First-principles data

Within HSE, NaGaSn2F8 [#2] is found to have a calculated band gap of 4.23 eV.

Rb2NaZn2F7 [#139] was studied in HSE, where its calculated band gap equals 6.37 eV.